Q: What does PBE+D3(BJ)+SOC give for RbSnBr3 in Pm-3m (remark: doubtful: the gap is so narrow that the bands may be inverted)?
A: The harmonic mean of the directional hole effective masses is 0.045 m_e.

Task: estimate the MS2 result for HfZrN2 in P3m1 (remark: doubtful: it includes the strain energy of another functional's geometry).
Answer: E_f -1.83 eV per atom

Q: What does optB88-vdW give for ScSnGeSbSe5 in P3m1 ((0001)-plane biaxial strain: -2%)?
A: The calculated band gap Eg is 0.30 eV.

Task: estimate the GGA-PBE result for In2Si2O7 in C2/m (remark: doubtful).
Answer: harmonic mean of the directional hole effective masses 2.090 m_e

Q: What does SevenNet-l3i5 (machine-learned potential) give for Ti2Ta3NbN6 in P-6m2?
A: The atomic volume is 10.5 Å³/atom.

Q: What does GGA-PBEsol give for orthorhombic KNbO3 ((100)-plane biaxial strain: -1%)?
A: The first-shell Nb bond distance (max.) is 2.091 Å and the out-of-plane strain ε⊥ for the (100) orientation is 0.481 %.

Task: estimate the LDA result for InScN2 in P3m1 (in the unit cell of InGaN2).
Answer: CBM effective mass 0.24 m_e

Task: estimate the GGA-PBEsol result for Sr2ZrNbO6 in P4/mmm.
Answer: average DOS within approximately ±0.2 eV of the Fermi level 0.212 states/eV per atom

Task: estimate the SevenNet-0 (machine-learned potential) result for In3GaN4 in Cc.
Answer: energy per atom referenced to the Cm-ordered phase with 42% unlike pairs -5.454 meV per atom

Q: What does WC give for alpha-Ta2C?
A: The average DOS within approximately ±0.2 eV of the Fermi level is 0.233 states/eV per atom and the average vF is 4.397 10⁵ m/s.

Q: What does rVV10 give for AlB2As3 in P3m1 (+1.6% (0001) biaxial strain, out-of-plane dimension fixed) (remark: doubtful)?
A: The strain-induced change in total energy is 7.623 meV per atom.

Q: What does GGA-PBEsol give for TaNbSb2 in Cm?
A: The mass per unit volume is 10.39 g/cc, the mean nearest-neighbour distance is 2.771 Å, the unit-cell parameter a is 12.63 Å, the lattice parameter b is 3.690 Å, the lattice parameter c is 7.424 Å and the β (conventional cell) is 107.1 °.

Task: estimate the GGA-PBEsol result for KLaZr2Se6 in P4/mmm.
Answer: atomic volume 27.6 Å³/atom

Task: estimate the GGA-PBEsol result for RhCuAl2 in P2/m (remark: without LO-TO splitting).
Answer: maximum zone-center phonon frequency (no LO-TO splitting) 382 cm^-1

Task: estimate the PET-MAD-S 1.6 (machine-learned potential) result for WO3 in Pm-3m (remark: without LO-TO splitting).
Answer: maximum zone-center phonon frequency (no LO-TO splitting) 552 cm^-1

Q: What does GGA-PBEsol give for Ag2BaMgP2O8 in P-3m1?
A: The total (electronic + ionic) dielectric constant is 14.7.